| formula | case | functional | remark | isotropic hyperfine coupling constant a_iso for ¹¹⁵In [MHz] | b(¹¹⁵In) (A∥ = a + 2b) [MHz] |
|---|---|---|---|---|---|
| bixbyite In2O3 | F interstitial defect (F_i), charge 0, spin 1/2, about C1 symmetry, nucleus: In with 5 O at 2.11 to 2.21 Å and 1 F at 2.12 Å, 3.16 Å from the atom with the most spin | DD-PBE0 on HSE06 geometries | the isotropic part lacks core polarization | -11.7 | -0.25 |